Calculated properties

La3Al (I4/mmm, tetragonal) | DFT-PBEsol | theoretical density: 6.41 g/cm3 | energy relative to competing phases: 24 meV/atom | total density of states (TDOS) at EF: 1.27 per eV per atom [experimental value: La3Al (hexagonal, P63/mmc): density = 5.971 g/cm³ (X-ray density)]
kotoite-type cobalt orthoborate | DFT-r2SCAN | theoretical density: 4.72 g/cm3 | cohesive energy: 5.75 eV atom⁻¹
Rb3Bi2ScO6 (P-3m1, trigonal) | DFT-r2SCAN | theoretical density: 5.75 g/cm3 | energy relative to competing phases: 48 meV/atom | cohesive energy: 4.24 eV atom⁻¹
Y6Ni23 (R3m, rhombohedral) | DFT-r2SCAN | theoretical density: 7.75 g/cm3 | energy relative to competing phases: 38 meV/atom | cohesive energy: 4.83 eV atom⁻¹ | total density of states (TDOS) at EF: 0.73 per eV per atom
Al3BC3 (P-3c1, trigonal) | DFT-r2SCAN | theoretical density: 2.66 g/cm3 | energy relative to competing phases: -31 meV/atom | cohesive energy: 5.91 eV atom⁻¹ [experimental value: Al3BC3 (phase not stated): density = 2.58 g/cm³ (ceramic)]
Co8OsO4(SO4)7 (Pm, monoclinic) | r2SCAN+U | theoretical density: 4.23 g/cm3 | energy relative to competing phases: 94 meV/atom
CaLa2Pt3As3 (R-3c, rhombohedral) | DFT-r2SCAN | theoretical density: 9.36 g/cm3 | energy relative to competing phases: -7 meV/atom | cohesive energy: 5.33 eV atom⁻¹ | total density of states (TDOS) at EF: 0.20 per eV per atom
Ti3Au3C2 (R-3m) | DFT-r2SCAN | theoretical density: 11.26 g/cm3 | energy relative to competing phases: 10 meV/atom | cohesive energy: 5.62 eV atom⁻¹ | total density of states (TDOS) at EF: 0.37 per eV per atom
RbCr3O5 (P21/m, monoclinic) | DFT-r2SCAN | theoretical density: 5.07 g/cm3 | energy relative to competing phases: 19 meV/atom | cohesive energy: 5.11 eV atom⁻¹
TlCeSe2 (R-3m) | DFT-r2SCAN | theoretical density: 6.58 g/cm3 | energy relative to competing phases: -35 meV/atom | cohesive energy: 4.39 eV atom⁻¹
Rh3In2Al (P2/m, monoclinic) | DFT-r2SCAN | theoretical density: 10.13 g/cm3 | energy relative to competing phases: 50 meV/atom | cohesive energy: 4.80 eV atom⁻¹ | total density of states (TDOS) at EF: 0.36 per eV per atom
Fe6Ge2B (P-62m, hexagonal) | DFT-r2SCAN | theoretical density: 7.97 g/cm3 | energy relative to competing phases: 22 meV/atom | cohesive energy: 4.76 eV atom⁻¹ | total density of states (TDOS) at EF: 0.51 per eV per atom
Cd2ZnTe3 (Cc) | r2SCAN+rVV10 | theoretical density: 5.77 g/cm3 | energy relative to competing phases: 4 meV/atom | cohesive energy: 2.49 eV atom⁻¹
LiMg4RhF12 (I41md, tetragonal) | DFT-r2SCAN | theoretical density: 3.66 g/cm3 | cohesive energy: 4.65 eV atom⁻¹
EuBO3 (europium borate) (P21/c, monoclinic) | DFT-r2SCAN | theoretical density: 5.79 g/cm3 | energy relative to competing phases: 35 meV/atom | cohesive energy: 6.37 eV atom⁻¹
PaO(BO3) (C2/m, monoclinic) | r2SCAN+rVV10 | theoretical density: 5.88 g/cm3 | cohesive energy: 7.27 eV atom⁻¹